When Ba2TaMoO6 in P4/mmm is calculated with r²SCAN, the crystal density is 7.86 g/cm^3, the formation energy with respect to competing phases is 24 meV per atom, the E_coh is 6.43 eV atom⁻¹ and the DOS at the Fermi level is 0.11 per eV per atom.
We ran r²SCAN on WPt2 in Immm and found that its crystal density is 20.95 g/cm^3, its formation energy with respect to competing phases is -87 meV per atom, its E_coh is 6.79 eV atom⁻¹ and its DOS at the Fermi level is 0.55 per eV per atom.
We ran r²SCAN on BaGa2Ge2 in P-3m1 and found that its crystal density is 5.64 g/cm^3, its E_coh is 3.49 eV atom⁻¹ and its DOS at the Fermi level is 0.15 per eV per atom.
When Ge3Te2S in P3m1 is calculated with GGA-PBE, the crystal density is 5.45 g/cm^3, the formation energy with respect to competing phases is 42 meV per atom and the E_coh is 3.29 eV atom⁻¹.
When lithium zinc orthogermanate in Pmn2_1 is calculated with r²SCAN, the crystal density is 4.19 g/cm^3, the formation energy with respect to competing phases is -34 meV per atom and the E_coh is 4.53 eV atom⁻¹.
We ran r²SCAN+U+rVV10 on K2FeBr4 in I-42m and found that its crystal density is 2.36 g/cm^3 and its formation energy with respect to competing phases is 145 meV per atom.
We ran GGA-PBE on LaMgPt2Si in P4/nmm and found that its crystal density is 9.59 g/cm^3, its formation energy with respect to competing phases is 35 meV per atom, its E_coh is 5.27 eV atom⁻¹ and its DOS at the Fermi level is 0.73 per eV per atom.
When NiCuAl2 in Fm-3m is calculated with r²SCAN, the crystal density is 5.97 g/cm^3, the formation energy with respect to competing phases is 22 meV per atom, the E_coh is 4.40 eV atom⁻¹ and the DOS at the Fermi level is 0.22 per eV per atom.
We ran r²SCAN on Hf2Fe3P in P63/mmc and found that its crystal density is 11.13 g/cm^3, its formation energy with respect to competing phases is 85 meV per atom, its E_coh is 5.54 eV atom⁻¹ and its DOS at the Fermi level is 0.36 per eV per atom.
We ran r²SCAN on CuAu3S2 in C2/c and found that its crystal density is 8.90 g/cm^3, its formation energy with respect to competing phases is 21 meV per atom and its E_coh is 3.48 eV atom⁻¹.
When Na2GeSi in C2/c (no spin) is calculated with r²SCAN, the crystal density is 2.53 g/cm^3 and the E_coh is 2.81 eV atom⁻¹.
When Cs2BiInI6 in Fm-3m is calculated with r²SCAN, the crystal density is 4.51 g/cm^3, the formation energy with respect to competing phases is 31 meV per atom and the E_coh is 2.42 eV atom⁻¹.
We ran r²SCAN+U on Cr2TiVO8 in Imm2 and found that its crystal density is 4.64 g/cm^3.
When Mn3O5(OH) in Cm is calculated with r²SCAN+U+rVV10, the crystal density is 4.75 g/cm^3 and the formation energy with respect to competing phases is 21 meV per atom.
When CsMgI3 in P63/mmc is calculated with r²SCAN+rVV10, the crystal density is 4.46 g/cm^3, the formation energy with respect to competing phases is -22 meV per atom and the E_coh is 2.87 eV atom⁻¹.
We ran GGA-PBE on PdGe2 in Pa-3 and found that its crystal density is 7.28 g/cm^3, its formation energy with respect to competing phases is 181 meV per atom, its E_coh is 3.85 eV atom⁻¹ and its DOS at the Fermi level is 0.50 per eV per atom.
When Ti2NiP2 in Pnma is calculated with r²SCAN, the crystal density is 5.23 g/cm^3, the formation energy with respect to competing phases is 8 meV per atom, the E_coh is 5.36 eV atom⁻¹ and the DOS at the Fermi level is 0.27 per eV per atom.
When TaRh2 in Pnma is calculated with r²SCAN, the crystal density is 14.16 g/cm^3, the E_coh is 6.90 eV atom⁻¹ and the DOS at the Fermi level is 0.427 per eV per atom.
We ran GGA-PBE on CuNiF6 in R-3 and found that its crystal density is 4.16 g/cm^3, its formation energy with respect to competing phases is -26 meV per atom, its E_coh is 3.39 eV atom⁻¹ and its DOS at the Fermi level is 0.43 per eV per atom.
When NaSn2As2 in R-3m is calculated with GGA-PBE, the crystal density is 5.08 g/cm^3, the formation energy with respect to competing phases is -12 meV per atom, the E_coh is 2.93 eV atom⁻¹ and the DOS at the Fermi level is 0.34 per eV per atom.
We ran r²SCAN on LiSr2CoN2 in P4_2/mnm and found that its crystal density is 4.21 g/cm^3, its formation energy with respect to competing phases is -50 meV per atom and its E_coh is 3.90 eV atom⁻¹.
When KCuFe2O4 in Pc is calculated with r²SCAN, the crystal density is 3.91 g/cm^3, the formation energy with respect to competing phases is 70 meV per atom and the E_coh is 4.63 eV atom⁻¹.
We ran r²SCAN+rVV10 on TlMgIBr2 in Pnma and found that its crystal density is 5.65 g/cm^3, its formation energy with respect to competing phases is 44 meV per atom and its E_coh is 2.99 eV atom⁻¹.
We ran r²SCAN on CsScMo2O8 in P-3m1 (no spin) and found that its crystal density is 3.47 g/cm^3 and its E_coh is 5.82 eV atom⁻¹.
When K2TcI6 in Fm-3m is calculated with r²SCAN, the crystal density is 4.25 g/cm^3, the formation energy with respect to competing phases is 21 meV per atom and the E_coh is 2.62 eV atom⁻¹.
When BaRuAsF in P4/nmm is calculated with r²SCAN, the crystal density is 6.71 g/cm^3, the formation energy with respect to competing phases is -13 meV per atom, the E_coh is 5.11 eV atom⁻¹ and the DOS at the Fermi level is 0.17 per eV per atom.
We ran r²SCAN on NaMnPO4·3H2O in P3 and found that its crystal density is 2.77 g/cm^3, its formation energy with respect to competing phases is 42 meV per atom and its E_coh is 4.19 eV atom⁻¹.
When La7Se8 in Fm-3m is calculated with r²SCAN, the crystal density is 5.88 g/cm^3, the formation energy with respect to competing phases is 14 meV per atom, the E_coh is 5.46 eV atom⁻¹ and the DOS at the Fermi level is 0.47 per eV per atom.
When tetragonal inverse Heusler Mn2PtGa is calculated with GGA-PBE, the crystal density is 11.18 g/cm^3, the formation energy with respect to competing phases is 11 meV per atom, the E_coh is 4.32 eV atom⁻¹ and the DOS at the Fermi level is 0.47 per eV per atom.
We ran r²SCAN on lanthanum iron oxyarsenide in P4/nmm and found that its crystal density is 6.48 g/cm^3, its formation energy with respect to competing phases is -109 meV per atom and its E_coh is 5.59 eV atom⁻¹.
When rubidium hydroselenide in P4/nmm is calculated with r²SCAN, the crystal density is 3.44 g/cm^3, the formation energy with respect to competing phases is 30 meV per atom and the E_coh is 2.67 eV atom⁻¹.
When Cs2AgScF6 in P4/mmm is calculated with r²SCAN, the crystal density is 4.75 g/cm^3 and the formation energy with respect to competing phases is 32 meV per atom.